{"compound": "GeRhTa", "space_group": "Pnma", "method": "r2SCAN", "ΔH_f [eV per atom]": -0.59}
{"compound": "LaO4Ra3", "space_group": "C2/m", "method": "r2SCAN", "ΔH_f [eV per atom]": -2.66}
{"compound": "Mn2Sb2Sr", "space_group": "P-3m1", "method": "r2SCAN+rVV10", "ΔH_f [eV per atom]": -0.66}
{"compound": "U2Co3Si", "space_group": "P63/mmc", "system": "no spin", "method": "r2SCAN", "ΔH_f [eV per atom]": -0.35}
{"compound": "F48Ge7MnSn8", "space_group": "Fmmm", "method": "r2SCAN0", "ΔH_f [eV per atom]": -2.59}
{"compound": "C7F8GeN8S8Sn8", "space_group": "Cm", "system": "ISPIN = 1", "method": "HSE06+D3", "ΔH_f [eV per atom]": -0.53}
{"compound": "Ba3O9Yb4", "space_group": "R3", "method": "r2SCAN", "ΔH_f [eV per atom]": -3.23}
{"compound": "BiLa3O6", "space_group": "Cmcm", "method": "r2SCAN", "ΔH_f [eV per atom]": -3.10}
{"compound": "HfTaSe", "space_group": "P4/nmm", "method": "r2SCAN+rVV10", "ΔH_f [eV per atom]": -0.87}
{"compound": "GeN40Si29", "space_group": "Pm", "method": "r2SCAN", "ΔH_f [eV per atom]": -1.24}
{"compound": "Ca4CuMg", "space_group": "F-43m", "method": "r2SCAN", "ΔH_f [eV per atom]": -0.06}
{"compound": "NdCuS2", "space_group": "P21/c", "method": "r2SCAN", "ΔH_f [eV per atom]": -1.61}